Calculated properties

We ran DFT (r2SCAN) on CsRb3C4N4 (Fmm2, No. 42) (remark: doubtful) and found that its mean electron mass is 1.18 m_e.
When Ga3Al2N2Sb3 (R3m) is calculated with DFT (r2SCAN) (remark: without LO-TO splitting), the top optical phonon is 694 cm-1.
When Cs2GeP2 (Ibam, No. 72) is calculated with PBEsol+D3, the volume is 32 Å³/atom.
We ran HSE06+D3(BJ) on CF5NS2 (P-1, No. 2) (external pressure of 2 GPa) and found that its calculated band gap is 4.6 eV.